formula & space group & system & theory & remark & defect formation enthalpy ΔH$_{f}$ [eV] \\
\hline
rhombohedral Zn₄SSeTe₂ & R3m & neutral tellurium-site vacancy (V_Te) (site 2 of 2), 32-atom supercell, referenced to the pure elements & vdW-DF-C09 & doubtful: it includes the strain energy of another functional's geometry & 3.7 \\
Mg$_{3}$WPt$_{12}$ & P4/mmm & $\mathrm{V_{Pt}}^{0}$ (site 5 of 5), 32-site supercell, all Δμ = 0 relative to the elemental phases & GGA-PBEsol & - & 1.9 \\
Sc3Zn2Ga & P-3m1 & neutral Zn-on-Ga antisite, 36-atom cell, from the pure elements & GGA-PBEsol & - & 0.6 \\
Sn$_{3}$SiO$_{8}$ & Immm & $\mathrm{V_{Sn}}^{0}$ (site 1 of 2), 36-site supercell, all Δμ = 0 relative to the elemental phases & MACE-MPA-0+D3(BJ) (machine-learned potential) & - & 11.3 \\
CdHgZn$_{2}$Te$_{4}$ & Amm2 & $\mathrm{V_{Te}}^{0}$ (next to 1 Cd, 1 Hg and 2 Zn), 32-site supercell, all Δμ = 0 relative to the elemental phases & GGA-PBEsol & - & 1.9 \\
Au$_{5}$InGe & P4/mmm & $\mathrm{V_{In}}^{0}$, 28-site supercell, all Δμ = 0 relative to the elemental phases & GGA-PBEsol & - & 1.1 \\
Sn3Ge4Se2Te5 & Cm & neutral Sn-on-Se antisite (next to 3 Ge and 3 Sn), 42-atom cell, from the pure elements & LDA & doubtful: it includes the strain energy of another functional's geometry & 1.4 \\
CsB3H8 & Cmcm & neutral B vacancy (5-fold site), 72-atom cell, from the pure elements & SevenNet-0+D3(BJ) (machine-learned potential) & doubtful: a label or description may not fit the structure that was computed & 0.8 \\
Al6PAs5 & C222 & neutral As vacancy (site 3 of 3), 48-atom cell, from the pure elements & PET-OMat-S (machine-learned potential) & - & 3.7 \\
Si4CGe3 & Pmm2 & neutral Si-on-Ge antisite (site 2 of 2), 32-atom cell, from the pure elements & HSE06 & doubtful: it includes the strain energy of another functional's geometry & 0.0 \\
Lu$_{2}$Te$_{3}$ & Fddd & $\mathrm{V_{Lu}}^{0}$ (site 2 of 2), 40-atom host supercell, Te-rich regime & r2SCAN+D3(BJ) & doubtful: it includes the strain energy of another functional's geometry & 2.2 \\
Cd$_{3}$ZnSe$_{3}$Te & R3m & $\mathrm{Se_{Te}}^{0}$, 32-site supercell, all Δμ = 0 relative to the elemental phases & HSE06 & - & -0.5 \\